reaction (CH3)2NNH2* → N(CH3)2* + NH2* on Ru(0001) precovered with 2.9 tmm per nm², 1.02 nm² cell, tmm: trimethylenemethane; harmonic transition-state theory on rev-vdW-DF2 (remark: this method missed its lab check on clean surfaces' barriers; may be too fast, as any rise to the separated fragments isn't counted); decadic logarithm of the forward rate coefficient in s⁻¹ at 200 °C: 7.6; decadic logarithm of the forward rate coefficient in s⁻¹ at 300 °C: 8.5; decadic logarithm of the forward rate coefficient in s⁻¹ at 400 °C: 9.1
reaction SiH3CH3* → CH3* + SiH3* on Ni/Si-terminated NiSi(111) precovered with 1.9 Me-amd per nm², 1.54 nm² cell, Me-amd: N,N'-dimethylacetamidinate; harmonic transition-state theory on r²SCAN+rVV10//rev-vdW-DF2 (remark: the same calculation in rev-vdW-DF2 missed its lab check on clean surfaces' barriers; the barrier may be too high, as the path starts above the reactants' lowest state; the layer rearranges into a higher form than its reference, and a lower one may exist; the search may have missed a lower arrangement of the layer; only an estimate, as no saddle converged); decadic logarithm of the forward rate coefficient in s⁻¹ at 200 °C: -6.5; decadic logarithm of the forward rate coefficient in s⁻¹ at 300 °C: -3.4; decadic logarithm of the forward rate coefficient in s⁻¹ at 400 °C: -1.3; log10 of the unblocked reaction probability per gas-surface encounter at 300 °C (no blocking by the layer): -15.4